First-principles data

SiCl/Mo(321), supercell area of 1.11 nm² by rev-vdW-DF2 -> coverage-dependent average formation energy per adsorbate, θ = 7.2 nm⁻², relative to SiH<sub>4</sub>, HCl and H<sub>2</sub> in the gas phase -2.54 eV, coverage-dependent average formation energy per adsorbate, θ = 9.0 nm⁻², relative to SiH<sub>4</sub>, HCl and H<sub>2</sub> in the gas phase -2.29 eV, coverage-dependent average formation energy per adsorbate, θ = 9.9 nm⁻², relative to SiH<sub>4</sub>, HCl and H<sub>2</sub> in the gas phase -2.15 eV
monoclinic (P21/c) Hf0.5Zr0.5O2 with N on 3.12% of the anion sites and compensating vacancies on 1.56% of the O sites, clamped to the polar phase's (001) plane at 0% biaxial strain, in its own lowest orientation, one quasi-random Hf16Zr16O61N2 cell by r2SCAN (remark: not checked against measurements) -> ε<sub>r</sub>^S (static, mean) 18.9, static κ normal to the film at fixed strain, long axis out-of-plane, 2-fold axis in-plane 16.3, orientationally averaged ε<sub>∞</sub> 4.80, ε<sub>min</sub>^S (static, smallest principal value) 15.9, middle eigenvalue of the static dielectric tensor at fixed strain 20.1, ε<sub>max</sub>^S (static, largest principal value) 20.5
an extra Cu atom in amorphous TeO2, charge +1, mean over cells by RPA on r²SCAN's orbitals (remark: not checked against measurements; a learned potential made the glass; from 1 of 2 cells) -> correction to the r2SCAN barrier for migrating 10 Å from the lowest-energy site -0.02 eV
gaseous Ti(CH2SiMe3)Cl3, name: trichloro(trimethylsilylmethyl)titanium by PBE0-D3(BJ)//ωB97X-D3(BJ) (remark: not checked against measurements; the ion is at best metastable) -> AIE 8.96 eV
amorphous oxide of In and Ga in the atomic ratio 1:1, O atom (neighbours Ga at 1.85 Å (which has 6 O), Ga at 1.96 Å (5 O), In at 2.01 Å (5 O); 2.88 Å from the defect) at an O vacancy holding one H (charge -1; as H on metal; the missing O was bonded to 1 In and 2 Ga; nearest metals Ga at 1.9 Å, Ga at 2.1 Å, In at 2.2 Å, In at 3.5 Å and Ga at 3.7 Å) by r2SCAN (remark: such values missed their lab check; a learned potential made the glass; metals trap two of the electrons, and in HSE06 such forms are almost never as stable as charge +1) -> ¹⁷O quadrupole coupling constant (C_Q) 5.23 MHz, asymmetry parameter of the nuclear quadrupole interaction 0.25
amorphous oxide of In and Zn in the atomic ratio 1:5, O atom (bonded to 2 In and 2 Zn; 3.23 Å from the defect) at interstitial H (charge -1; as H on metal; nearest metals Zn at 1.7 Å, Zn at 1.7 Å, In at 2.7 Å, In at 3.0 Å and Zn at 3.0 Å) by LAK on r²SCAN geometries (remark: such values missed their lab check; a learned potential made the glass; usually not the lowest form at this charge) -> ¹⁷O quadrupole coupling constant (C_Q) -2.12 MHz
CNH<sub>2</sub>* -> NH<sub>2</sub>* + C* at the Si-terminated tetragonal WSi<sub>2</sub> (112) surface by harmonic transition-state theory on rev-vdW-DF2 (remark: this method missed its lab check on barriers; the surface itself rearranges) -> log10 of the forward rate coefficient in s⁻¹ at 200 °C 3.0, log10 of the forward rate coefficient in s⁻¹ at 300 °C 4.6, log10 of the forward rate coefficient in s⁻¹ at 400 °C 5.8, 300 °C reverse rate constant per site at unit coverages, log10(k/s⁻¹) -0.6
SiH2SiH2 adsorbed on Si-terminated CoSi2(111) by optB88-vdW//rev-vdW-DF2 (remark: the same calculation in rev-vdW-DF2 missed its lab check; a bond is so stretched that an adsorbate may be little more than its pieces; some starts fell apart, so it may be short-lived) -> ΔE<sub>form</sub> (ref. SiH<sub>4</sub>(g) and H<sub>2</sub>(g)) -1.28 eV
gas-phase ion-pair formation e⁻ + SiH3(hmds) → SiH2(hmds)⁺ + H⁻ + e⁻, hmds: bis(trimethylsilyl)amido by B2GP-PLYP-D3(BJ)//ωB97X-D3(BJ) (remark: not checked against measurements) -> E<sub>th</sub> (thermochemical, 0 K) 9.21 eV
ZrO2 (space group P42/nmc), C on O's site, in the growth that favours it most, with chemical potentials relative to the elements of 0 eV for C and -4.58 eV for O by r²SCAN with HSE06 band edges (remark: an unsure finite-size correction; not checked against measurements) -> defect formation energy of the +6 charge state for E<sub>F</sub> at the valence band edge -16.44 eV, formation energy with the Fermi level at midgap 0.68 eV
Si(100)-(2×1) with two H per dimer, one on each dimer atom, bis(2,4-dimethylpentadienyl)ruthenium adsorbed, surface cell area 1.18 nm² by ωB97M-V//r²SCAN+rVV10 (remark: not checked against measurements; crowded by its periodic images) -> E<sub>ads</sub> of the molecule (negative = bound) -0.72 eV
the reaction NH2* → NH* + H* on Al/Ni-terminated NiAl(110) by optB88-vdW//rev-vdW-DF2 (remark: the same calculation in rev-vdW-DF2 missed its lab check) -> activation barrier relative to the adsorbed reactant 1.03 eV
gas-phase dissociative electron attachment e⁻ + HfCp → Hf + Cp⁻ by B2GP-PLYP-D3(BJ)//ωB97X-D3(BJ) (remark: not checked against measurements; spin-contaminated; an atom's spin-orbit lowering may be too small) -> E<sub>th</sub> (thermochemical, 0 K) 2.48 eV
amorphous In-Ga-Zn-O (In:Ga:Zn = 2:1:1), O atom (bonded to 2 In and 2 Zn; 2.94 Å from the defect) at an O vacancy holding two H (charge +2; as one H on metal and a hydroxyl; the missing O was bonded to 2 In and 2 Zn; nearest metals Zn at 1.9 Å, In at 2.2 Å, In at 2.2 Å, Zn at 2.6 Å and Zn at 3.5 Å) by r2SCAN (remark: not checked against measurements; a learned potential made the glass; without the cell's charged background, about 0.2 eV higher per unit of positive charge; with the core hole its sign may differ) -> initial-state ΔBE(O 1s) vs. the O mean in the defect-free film 0.36 eV, initial-state ΔBE(O 1s) vs. the same atom without the defect 0.14 eV
a-Si<sub>4</sub>O<sub>5</sub>N<sub>2</sub>, reaction Si-N + HF → Si-F + H-N of one molecule with one Si-N bond, averaged over 3 representative bonds by r²SCAN on r²SCAN+rVV10 geometries (remark: barely checked against measurements; a learned potential made the glass; probably about 0.2 eV too low, to judge by coupled cluster on molecules; at some sites the attacked bond doesn't fully break; at some sites a higher saddle may lie on the way) -> transition state energy E<sub>TS</sub> (referenced to the free gas and pristine glass) 1.04 eV, transition-state energy above the molecule's lowest state beside the bond 1.39 eV
decomposition of adsorbed CCHCO to adsorbed CHC and adsorbed CO on the Rh(111) surface by r²SCAN+rVV10//rev-vdW-DF2 (remark: the same calculation in rev-vdW-DF2 missed its lab check; the slab's lower magnetic state isn't used) -> activation barrier relative to the adsorbed reactant 0.71 eV
α-cristobalite SiO<sub>2</sub>(101) surface with 4.9 single silanol groups per nm², Cl atom (in Cl3HfMgO; bonded to Hf; accepting an H bond from O; one of 2 alike) of the adsorbed product of the step Mg-O-H* + HfCl4 → Mg-O-HfCl3* + HCl (earlier: MgCp2 binds at O-H and loses Cp as CpH, then H2O replaces the grafted group's Cp with OH, releasing CpH), surface coverage 0.61 nm⁻² by r²SCAN ΔSCF on r²SCAN+rVV10 geometries (remark: its lab check passed, but had no case like this; the product may have lower forms) -> E<sub>B</sub>(Cl 2p3/2) (adsorbate-free surface E<sub>vac</sub> = 0, calibrated to one experimental line) 205.12 eV
amorphous In<sub>2</sub>O<sub>3</sub>, metal atom (of those within 4 Å) whose 1s level changes most at interstitial H (charge +1) by HSE06 on r²SCAN geometries (remark: such values missed their lab check, which had only other elements; a learned potential made the glass; some sites aren't minima in HSE06; some sites include a lasting rearrangement of the glass) -> mean absolute ¹¹⁵In NQCC (C_Q) for 16 sites occupied by In 216 MHz, lower end of the range of ¹¹⁵In C_Q magnitudes at 16 indium sites 84 MHz, upper end of the range of ¹¹⁵In C_Q magnitudes at 16 indium sites 299 MHz, 1σ scatter of absolute ¹¹⁵In C_Q values over 16 sites occupied by In 65 MHz, unsigned ¹¹⁵In QCC (C_Q), avg. of the 8 sites with In–O CN of 5 231 MHz, unsigned ¹¹⁵In QCC (C_Q), avg. of the 7 sites with In–O CN of 6 195 MHz
4H-SiC (P63mc) with As on 2.78% of the Si sites (1.3×10²¹ cm⁻³), periodic array of neutral dopants, site beside 4 C (quasi-cubic), at the undoped r2SCAN lattice, site symmetry 3m, no spin-orbit coupling by HSE06 on r²SCAN geometries (remark: not checked against measurements; another form is close in energy, and other methods may prefer it) -> number of free electrons per dopant atom 1
La on the Hf sublattice paired with a missing O atom at the 180° ferroelectric domain wall on (010) in polar orthorhombic (Pca2₁) HfO<sub>2</sub>, Pbca-like DW, reversed tetragonal mode, in-register polar layers, q = +1, pair at nonpolar parent positions (0, 0, 0) and (-0.25, -0.25, -0.25), O site (CN = 3), A<sub>DW</sub> = 53 Å² per pair, DW motion via the through-cation-plane O path by HSE06 on r²SCAN+rVV10 geometries (remark: not checked against measurements) -> energy barrier for moving the defect-free domain wall over the same wall area 0.930 eV
h-BN (space group P63/mmc), vacancy of B next to a vacancy of N, at the measured lattice, charge -1, spin 1/2, about C2v symmetry, nucleus: B with 3 N at 1.44 to 1.47 Å, 3.81 Å from the atom with the most spin, mean of 2 alike by r²SCAN on HSE06 geometries -> boron-11 quadrupole coupling constant (QCC) 3.68 MHz, spin-up minus spin-down electron count in the atom's Voronoi cell 0.004 electrons
ZB indium phosphide, F dopant on a P site, q = +2, F relaxed off-site, no electron–phonon scattering, defect density 1e20 cm⁻³ by HSE06 (partly with r²SCAN force constants) + T-matrix and Boltzmann transport (remark: the same calculation in r2SCAN missed its lab check on dopants that give free carriers; the defect's scattering is probably a little low; rough, as a distortion around the defect is nearly unstable) -> mean phonon-defect scattering rate τ⁻¹ at a frequency of 0.5 THz 0.45 ns⁻¹, mean phonon-defect scattering rate τ⁻¹ at a frequency of 1 THz 21 ns⁻¹, mean phonon-defect scattering rate τ⁻¹ at a frequency of 1.5 THz 97 ns⁻¹, mean phonon-defect scattering rate τ⁻¹ at a frequency of 2 THz 66 ns⁻¹, mean phonon-defect scattering rate τ⁻¹ at a frequency of 3 THz 67 ns⁻¹
the intermediate in the aqueous cleavage of the Hf-O bond of HfF3-OSi(OH)3 (a cluster model of a silicate of Hf) by HCl, 3 further explicit waters, etchant at 1 mol/L, its parts already together, a path on which the metal first binds the new group; at this point: with the bond whole and a new group other than water on the metal by B3LYP-D4/C-PCM -> Hf-O bond distance (bond to the leaving group) 2.280 angstrom, internuclear separation R(Hf–Cl) of the new bond 2.527 angstrom, entering group–reaction centre–leaving group bond angle 86 deg
amorphous oxide of Ga and Zn in the atomic ratio 2:1, O atom (bonded to 2 Ga and 2 Zn; to 2 Ga and 1 Zn without the defect; 3.68 Å from the defect) at interstitial H (charge +1; as a hydroxyl; nearest metals Ga at 2.4 Å, Ga at 2.5 Å, Zn at 2.8 Å, Zn at 2.9 Å and Zn at 3.3 Å) by r2SCAN (remark: such values missed their lab check; a learned potential made the glass; includes a lasting rearrangement of the glass) -> ¹⁷O quadrupole coupling constant (C_Q) 3.40 MHz, asymmetry parameter of the nuclear quadrupole interaction 0.60